Dion–Jacobson layered perovskite Ba2CsNb3O10 by a learned potential, harmonic, on a structure that the potential relaxed and DFT didn't -> frequency of the softest zone-centre optic mode with a machine-learning interatomic potential (negative when imaginary) 23 1/cm, maximum phonon frequency at Γ from a machine-learned interatomic potential (no NAC) 957 1/cm, lowest cell-doubling zone-boundary phonon frequency (MLIP, imaginary modes shown as negative) -54 1/cm, largest imaginary phonon frequency from a machine-learning potential (given as negative, 0 if none) -54 1/cm, highest phonon wavenumber calculated with a machine-learning force field 957 1/cm